[RPBE] La4Sb2O (112) (#139): RPBE-calculated nitrogen adsorption energy ΔE_N* = -2.34 eV
[r2SCAN+rVV10] Cu3Hg2In3Te8 (#81): E_form = -0.3 eV/atom
[r²SCAN] Rb2CaWO2(PO4)2 (#5): volume per atom = 16 A^3/atom
[G0W0 from r2SCAN, before the exciton] Ba3W2O9 (#167): calculated G0W0 band gap without excitonic effects = 5.64 eV